a-GeSe, reaction Ge-Se + H2 → Ge-H + H-Se of one molecule with one Ge-Se bond, scission of a representative 2.52 Å bond, with 3 Se around the attacked germanium and 2 Ge subtending 109° at the leaving selenium
functional: PBE0-D3(BJ) on r2SCAN+rVV10 geometries
remark: barely checked against measurements; a learned potential made the glass; probably about 0.2 eV too low, to judge by coupled cluster on molecules; the attacked bond doesn't fully break
activation energy relative to the molecule's lowest-energy state next to the bond: 1.48 eV

bare Cu(111) surface, Cl atom (bonded to 3 Cu of the surface; one of 2 alike) of the adsorbed product of the step SiH2Cl* → SiH2* + Cl* (earlier: SiH2Cl2 dissociates at its bond to Cl), adsorbed at a surface density of 1.14 × 10¹⁴ per cm²
functional: r2SCAN ΔSCF on r2SCAN+rVV10 geometries
remark: not checked against measurements; the product may have lower forms
BE(Cl 2p3/2) + Φ(adsorbate-free surface) − BE(Cl 2p3/2, Cl bonded to Si in SiH2Cl2 gas): -3.36 eV
Cl 2p3/2 BE shift, initial-state part (adsorbate-free surface WF added, reference: Cl bonded to Si in gas-phase SiH2Cl2): 0.06 eV
Cl 2p3/2 BE shift due to final-state effects, referenced to Cl bound to Si in SiH2Cl2 vapor (WF of the adsorbate-free surface added to the BE): -3.42 eV

S-doped BP (F-43m, 6.25% of P sites substituted, 2.7×10²¹ cm⁻³), non-SOC calculation, ordered array of neutral impurities, host at its undoped r2SCAN lattice constants
functional: LAK on r2SCAN geometries
remark: the same calculation in HSE06 missed its lab check
electron effective mass from the plasma frequency (undoped host, rigid bands, same n): 0.452 m_0
unscreened intraband plasma energy ħω_p of the dopant-free host with the Fermi level rigidly shifted to the same electron density: 2.86 eV

cubic gallium(III) phosphide, Ir incorporated on the Ga sublattice (Ir_{Ga}), μ_tot(q = +2) = 0 μB, μ_tot(q = +1) = 1 μB
functional: HSE06 hybrid DFT
remark: such energies were too low in their lab check
vertical photoluminescence energy for electron capture at charge +2: 1.85 eV
vertical electron photoionization energy of the defect in charge state +1: 2.24 eV
optical ionization energy (vertical) for hole detrapping from charge +2: 0.41 eV

a-In-Ga-O (cation ratio In:Ga = 1:1), In atom (bonded to 5 O; 3.96 Å from the defect) at interstitial H (charge -1; as H on metal; nearest metals Ga at 1.7 Å, In at 1.9 Å, Ga at 2.9 Å, Ga at 3.0 Å and In at 3.5 Å)
functional: r2SCAN meta-GGA
remark: such values missed their lab check, which had only other elements; a learned potential made the glass; usually not the lowest form at this charge
C_Q (e²qQ/h) of ¹¹⁵In: 289 MHz
quadrupole asymmetry parameter η: 0.72

a bilayer of α-In2Se3-type In2S3 (fourfold side up) on α-In2Se3-type In2S3 (fourfold side down) in AbBcA BaCcB stacking, at +2% biaxial strain, sites lettered from the bottom, anions in capitals
functional: rev-vdW-DF2
remark: not checked against measurements
VBM energy with the top-side vacuum level set to zero: -5.601 eV
vacuum-aligned CBM (top-side vacuum reference): -4.946 eV

Al at the Σ3 (111)[1-10] symmetric tilt grain boundary in bcc W, substituting for W, 1.44 solute atoms per nm²
functional: PBEsol + Landauer transport
remark: the same calculation in r2SCAN missed its lab check on pure metals' clean boundaries; the functionals differ widely on the added resistance; may not be converged
additional specific resistance due to the solute: 0.1 fΩ m²
areal resistance: 1.51 fΩ m²
average probability of electron reflection: 58.4 %
ballistic Landauer conductance per unit area: 0.3869 ×10¹⁵ S/m²

aluminium (Al) (Fm-3m), P bound to a monovacancy, equilibrated vacancies, P_P2 = 1 bar, provided no compound phase forms
functional: RPBE on rescaled r2SCAN geometries
remark: not checked against measurements
log₁₀ c_eq (dissolved P atoms per host atom, T = 100 °C): -2.5
log₁₀ c_eq (dissolved P atoms per host atom, T = 400 °C): -2.7
log₁₀ c_eq (dissolved P atoms per host atom, T = 800 °C): -2.6